Simulation summary

B20 MnSi, (001) face, 6.7 Å slab by PBEsol → workfunction 4.37 eV
tetragonal NiIr intermetallic in #123, (110) face, 7.5 Å slab by PBE → workfunction 5.21 eV
tetragonal NbZrCN in #123, (110) face, 4.5 Å slab by LDA → workfunction 3.16 eV
TiSSe, As_S in a sheet, with 25% arsenic by LDA (remark: doubtful) → workfunction 6.06 eV
monoclinic ScAl5N6 (scandium aluminum nitride) in #12, (010) face, 4.4 Å slab by rev-vdW-DF2 → workfunction 4.34 eV
orthorhombic Fe2GaN3 (iron gallium nitride) in #44, (010) face, 14.2 Å slab by PBE (remark: doubtful) → workfunction 5.61 eV
NiAs-type PtBi, (10-10) face, 11.3 Å slab by PBEsol → workfunction 4.19 eV
orthorhombic Ni2GeSi in #25, (110) face, 6.9 Å slab by PBE → workfunction 4.69 eV